formula & symmetry & case & theory & remark & result \\
\hline
BN & F-43m & Mg on B's site next to O on N's site, charge 0, atom: N with 3 B at 1.50 to 1.51 Å and 1 Mg at 1.82 Å, 1.8 Å from the defect & DFT (r2SCAN) & - & ground-state Bader charge of N -2.23 e; change in N Bader charge relative to the perfect crystal -0.04 e \\
GaN & - & Ir incorporated on the Ga sublattice, charge +2, atom: N with 1 Ir at 1.93 Å and 3 Ga at 2.02 Å, 1.9 Å from the defect & DFT (r2SCAN) & - & ground-state Bader charge of N -1.30 e; change in N Bader charge relative to the perfect crystal 0.31 e \\
β-Si3N4 (0001) surface without adsorbates & - & surface N atom (bonded to H and 2 Si; 0.3 Å below the adsorbate-free surface's top heavy atom) beside reacted HfCp(NMe2)3 (split into C11H22HfN3 (on N and Si) and H (on N)), surface coverage 0.67 nm⁻² & r²SCAN on r²SCAN+rVV10 geometries & the surface is metastable, as it has a lower form; other products may be lower & Bader charge on N in the ground state -1.96 e; Bader charge on N in the core-hole state, including the charge of the hole -1.57 e \\
wurtzite AlN & P63mc & Ca on Al's site next to Si on Al's site, charge 0 & DFT (r2SCAN) & - & Bader partial charge q on one nitrogen atom lying 3.4 Å from the defect center -2.40 e; Bader partial charge q on one nitrogen atom lying 3.6 Å from the defect center -2.31 e; Bader partial charge q on one aluminum atom lying 4.0 Å from the defect center 2.40 e; avg. Bader charge (3 Al sites, 4.1 Å from defect center) 2.40 e; Bader partial charge q on one aluminum atom lying 4.2 Å from the defect center 2.40 e; Bader partial charge q on one aluminum atom lying 4.7 Å from the defect center 2.40 e \\
clean m-HfO2(-111) & - & N atom (in C6H4N3; bonded to N and C) of reacted benzotriazole (split into C6H4N3 (on Hf) and H (on O)), surface coverage 0.76 nm⁻² & r²SCAN on r²SCAN+rVV10 geometries & other products may be lower & Bader charge on N in the ground state -0.61 e; Bader charge on N in the core-hole state, including the charge of the hole -0.73 e; adsorbate Bader electron gain in the core-hole state (overstates charge transfer) 0.18 \\